Simulation summary

| formula | symmetry | system | observed | theory | remark | result |
|---|---|---|---|---|---|---|
| B2ClBr5 | Pm | at 2 GPa | - | PET-MAD-S 1.6+D3(BJ) (machine-learned potential) | - | average volume per atom 25.1 Å³ per atom |
| KSrRhH6 | F-43m | +3% biaxial strain in the (110) plane | - | GGA-PBEsol | - | ΔE vs. the undeformed cell 4.550 meV per atom; mean biaxial stress (tension positive) 1.872 GPa |
| V-Ga compound VGa | P21/m, No. 11 | - | - | HSE | - | average volume per atom 13.8 Å³ per atom |
| Al3NiPdPtZr3 | P-6, No. 174 | - | - | LDA | - | calculated band gap E_g 0.00 eV |
| ordered Mg0.4Cd0.2Hg0.2Zn0.2Te | Cm, No. 8 | - | - | GGA-PBEsol | - | speed of sound (shear waves, polycrystal) 1.619 km/s; elastic Debye temperature θ_D 169.5 K |
| silver mercury indium selenide (AgHg2InSe4) | I-42m, No. 121 | - | - | r²SCAN | - | lowest zone-center optical phonon frequency (negative if imaginary) 20.29 cm⁻¹ |
| L12 Mn3Ge | Pm-3m | +1.2% uniaxial strain along [001] | unstrained Mn3Ge (D0_22, I4/mmm): saturation moment per atom 0.23 μB (298 K, composition Mn3.4Ge) | HSE | - | magnetic moment 3.21 μ_B/atom |
| ordered In0.25Al0.75P0.5As0.5 | P-4m2, No. 115 | +2% uniaxial strain along [110] | - | r²SCAN | - | ΔE vs. the undeformed cell 2.300 meV per atom; uniaxial stress (tension positive) 1.658 GPa |
| BP | P-6m2 | -1% uniaxial strain along [1-100] | - | GFN1-xTB (tight binding) | - | lowest zone-center optical phonon frequency (negative if imaginary) -267.6 cm⁻¹ |
| ordered Ba0.5Sr0.5SnN2 | I-4, No. 82 | - | - | r²SCAN | without LO-TO splitting | highest optical phonon frequency at Γ 676 cm⁻¹ |
| MgBe3Se4 | P-43m | - | - | GGA-PBEsol | - | longitudinal sound speed in the polycrystalline material 5.373 km/s; speed of sound (shear waves, polycrystal) 2.932 km/s; elastic Debye temperature θ_D 364.2 K |
| Cs3KH4 | Pm-3m | - | - | PET-OMAD-S (machine-learned potential) | - | average volume per atom 28.8 Å³ per atom |
| Ga3P2Sb | I-4m2 | +0.8% biaxial strain in the (001) plane | - | GGA-PBEsol | - | lowest zone-center optical phonon frequency (negative if imaginary) 61.75 cm⁻¹; Tr(κ_L)/3 at 300 K 22.12 W/mK; lattice contribution to the thermal conductivity normal to the c axis at 300 K 25.59 W/mK; orientation-averaged phonon thermal conductivity at 300 K for isotopically pure material 22.92 W/mK |
| scandium indium nitride (Sc4In3N7) | R3m, No. 160 | - | - | HISS | - | calculated lowest direct bandgap 3.070 eV |
| PRu2SiSr | I4mm, No. 107 | - | - | GGA-PBEsol | - | bulk resistivity × MFP, basal plane 18.88 10⁻¹⁶ Ω m²; out-of-plane (c-axis) ρλ product 11.62 10⁻¹⁶ Ω m²; Poisson's ratio (Voigt–Reuss–Hill average) 0.184; longitudinal sound speed in the polycrystalline material 5.420 km/s; speed of sound (shear waves, polycrystal) 3.373 km/s; elastic Debye temperature θ_D 428.0 K |
| CoFeNNiZn | Pmmm, No. 47 | - | - | GGA-PBEsol | - | density of states N(E) averaged over approximately E_F ± 0.4 eV 0.984 states/eV per atom; electron spin polarization in an energy window around E_F -33.72 %; largest normal-mode wavenumber at the simulation cell's Brillouin-zone center 722.3 cm⁻¹; max. atomic spin moment m_s 1.682 Bohr magnetons |
| V2PdCu | P4/mmm | - | - | vdW-DF-cx | doubtful: it includes the strain energy of another functional's geometry | E_form -0.02 eV atom⁻¹ |
| ordered Sc0.375In0.375Ga0.25N | P2/m, No. 10 | - | - | GAM | doubtful: it includes the strain energy of another functional's geometry | E_form -0.09 eV atom⁻¹ |
| ordered Ba0.5Sr0.5Cu2 | Immm, No. 71 | - | - | HSE | - | calculated band gap E_g 0.00 eV |
| Nb-Pt compound NbPt2 | Immm, No. 71 | - | - | GGA-PBEsol | without LO-TO splitting | highest optical phonon frequency at Γ 199 cm⁻¹ |
| La-Ni compound La2Ni | I4/mcm, No. 140 | - | - | r²SCAN+rVV10 | - | density of states N(E) averaged over approximately E_F ± 0.2 eV 1.026 states/eV per atom |
| AlGaHgS3Se | P1, No. 1 | - | - | LDA | - | lowest zone-center optical phonon frequency (negative if imaginary) 58.79 cm⁻¹ |
| Nb-W-Rh-Cu compound NbWRhCu | Pmm2, No. 25 | - | - | GGA-PBEsol | - | average volume per atom 14.4 Å³ per atom |
| Ba2Nb2O7 | C2/m | at 4 GPa | - | LDA | doubtful: it relaxed to a cell whose proportions differ from the given one's by over 8% | average volume per atom 14.9 Å³ per atom |